DFT results

1. intermetallic LuRe6Sn6 (P6/mmm, hexagonal), (0001) in-plane biaxial strain of -1.2%: PET-OMAD-S (machine-learned potential) strain energy per atom 6.675 meV/atom, mean in-plane stress σ_∥ (positive = tensile) -4.969 GPa
2. ordered Ge1.5Si1.5N4 (Pm, monoclinic), uniaxial [010] strain of -2.25%, laterally clamped: GGA-PBEsol strain energy per atom 9.241 meV/atom, uniaxial stress (+ tensile, − compressive) -11.45 GPa
3. wurtzite AsGa, under biaxial strain of +3% in the (0001) plane, other dimensions fixed: Tersoff (force field) strain energy per atom 20.35 meV/atom, mean in-plane stress σ_∥ (positive = tensile) 4.503 GPa
4. LaPb2TaO6 (lanthanum lead tantalum oxide) (R-3, rhombohedral), shear strain of +3.6% between the [11-20] and [0001] directions: GGA-PBE strain energy per atom 3.037 meV/atom, τ 1.708 GPa
5. Na2NiTiO4 (sodium nickel titanium oxide) (P2/m, monoclinic), under biaxial strain of +1.5% in the (100) plane, other dimensions fixed: CHGNet 0.3.0 (machine-learned potential) strain energy per atom 2.974 meV/atom, mean in-plane stress σ_∥ (positive = tensile) 2.847 GPa
6. In2GaSb3 (P3m1), +2% biaxial strain in the (0001) plane: LDA strain energy per atom 7.752 meV/atom, mean in-plane stress σ_∥ (positive = tensile) 1.870 GPa
7. ordered Na0.5Li0.5AgIn2S4 (C2, monoclinic), under biaxial strain of +4.5% in the (001) plane, other dimensions fixed: PBEsol+D3(BJ) (remark: doubtful: it includes the strain energy of another functional's geometry) strain energy per atom 44.21 meV/atom
8. alpha-AlH3, [0001] axis strained uniaxially by +1%: LDA strain energy per atom 0.281 meV/atom, uniaxial stress (+ tensile, − compressive) 1.158 GPa
9. ordered W0.5Mo0.5S2, two-dimensional structure, biaxially strained in plane by -1.5%: PET-MAD-S 1.6 (machine-learned potential) strain energy per atom 7.737 meV/atom, mean normal membrane stress (tension positive) -2.842 N/m
10. ZnHgSTe (Pmm2), +1.5% shear strain between [100] and [001]: GGA-PBEsol strain energy per atom 0.496 meV/atom, τ 0.404 GPa
11. intermetallic Ru2Rh (C2/c, monoclinic), [001] axis strained uniaxially by +2.4%: PET-OMat-S (machine-learned potential) strain energy per atom 8.224 meV/atom, uniaxial stress (+ tensile, − compressive) 8.059 GPa
12. ordered Ge0.25Si0.75O2 (C2/m, monoclinic), (010) in-plane biaxial strain of +1%: PET-MAD-S 1.6 (machine-learned potential) strain energy per atom 2.347 meV/atom, mean in-plane stress σ_∥ (positive = tensile) 4.470 GPa
13. KCuH3 (potassium copper hydride) (I4/mcm, tetragonal), [110] axis strained uniaxially by +2.4%: r²SCAN (remark: doubtful: the cells may differ in a second way, such as a distortion that only some of them made, so their differences needn't come from the stated change) strain energy per atom -2.976 meV/atom, uniaxial stress (+ tensile, − compressive) 0.031 GPa
14. Al2BInP4 (P3m1, trigonal), [0001] axis strained uniaxially by -0.75%: GGA-PBEsol strain energy per atom 0.674 meV/atom, uniaxial stress (+ tensile, − compressive) -1.444 GPa
15. matlockite (PbFCl) (P4/nmm), -0.75% biaxial strain in the (001) plane: LDA strain energy per atom 0.576 meV/atom, mean in-plane stress σ_∥ (positive = tensile) -0.650 GPa
16. ordered InTe0.125S0.375Se0.5 (P3m1, trigonal), [1-100] axis strained uniaxially by -1%: SevenNet-0+D3(BJ) (machine-learned potential) strain energy per atom 0.400 meV/atom, uniaxial stress (+ tensile, − compressive) -0.448 GPa
17. Ti3SiO8 (C2/m), +1% biaxial strain in the (001) plane: rigid-ion Morse (force field) strain energy per atom 2.634 meV/atom, mean in-plane stress σ_∥ (positive = tensile) 4.254 GPa
18. C3GePb4 (P-43m, cubic), [110] axis strained uniaxially by -1.5%: PET-MAD-S 1.6 (machine-learned potential) strain energy per atom 1.343 meV/atom, uniaxial stress (+ tensile, − compressive) -1.346 GPa
19. ordered Mg0.75Zn0.25O (Imm2, orthorhombic), [100] axis strained uniaxially by -2%: rigid-ion Morse (force field) strain energy per atom 0.775 meV/atom, uniaxial stress (+ tensile, − compressive) -1.151 GPa
20. ordered AlSe0.5S0.5 (P-6m2, hexagonal), (0001) in-plane biaxial strain of -1.2%: LDA strain energy per atom 2.687 meV/atom, mean in-plane stress σ_∥ (positive = tensile) -1.622 GPa
21. NbW2Mo3 (Cmm2), +1.5% biaxial strain in the (010) plane: PET-MAD-S 1.6 (machine-learned potential) strain energy per atom 7.690 meV/atom, mean in-plane stress σ_∥ (positive = tensile) 4.956 GPa
22. intermetallic MnPtNi2 (Pmmm, orthorhombic), uniaxial [001] strain of +1%, laterally clamped: PET-OMat-S (machine-learned potential) strain energy per atom 1.163 meV/atom, uniaxial stress (+ tensile, − compressive) 2.885 GPa
23. AlB5In2N8 (P3m1, trigonal), (0001) in-plane biaxial strain of -2%: MACE-MPA-0 (machine-learned potential) strain energy per atom 6.948 meV/atom, mean in-plane stress σ_∥ (positive = tensile) -6.370 GPa
24. CaTl2Si2 (calcium thallium silicide) (P4mm, tetragonal), under biaxial strain of +1% in the (110) plane, other dimensions fixed: GGA-PBE strain energy per atom 1.424 meV/atom, mean in-plane stress σ_∥ (positive = tensile) 0.694 GPa
25. CaNb2O6 (calcium niobium oxide) (P42/mnm, tetragonal), (001) in-plane biaxial strain of -3.6%: r²SCAN (remark: doubtful) strain energy per atom 35.39 meV/atom
26. intermetallic Fe3CoNi2 (C2/m, monoclinic), uniaxial [001] strain of +2%, laterally clamped: GGA-PBE (remark: doubtful) strain energy per atom 4.304 meV/atom
27. MgNiTi2O6 (magnesium nickel titanium oxide) (R3, rhombohedral), under biaxial strain of +2% in the (0001) plane, other dimensions fixed: rigid-ion Morse (force field) strain energy per atom 11.60 meV/atom, mean in-plane stress σ_∥ (positive = tensile) 8.438 GPa
28. Sc2LuAlO6 (scandium lutetium aluminum oxide) (P-6m2, hexagonal), uniaxial [0001] strain of +3%, laterally clamped: PET-OMat-S (machine-learned potential) strain energy per atom 8.147 meV/atom, uniaxial stress (+ tensile, − compressive) 6.906 GPa
29. ordered Sc0.6Al0.4N (R-3m, rhombohedral), (0001) in-plane biaxial strain of -4.5%: AM05 strain energy per atom 77.00 meV/atom, mean in-plane stress σ_∥ (positive = tensile) -29.20 GPa
30. ordered ZnS0.5Se0.5 (P3m1, trigonal), (0001) in-plane biaxial strain of +2%: SevenNet-0 (machine-learned potential) strain energy per atom 6.275 meV/atom, mean in-plane stress σ_∥ (positive = tensile) 2.239 GPa
31. CeHf3Si4 (cerium hafnium silicide) (Pm, monoclinic), [100] axis strained uniaxially by +1%: r²SCAN strain energy per atom 1.198 meV/atom, uniaxial stress (+ tensile, − compressive) 2.169 GPa
32. tetragonal O3RuSr (I4/mcm, tetragonal), (100) in-plane biaxial strain of -0.8%: MACE-MPA-0 (machine-learned potential) strain energy per atom 1.140 meV/atom, mean in-plane stress σ_∥ (positive = tensile) -1.829 GPa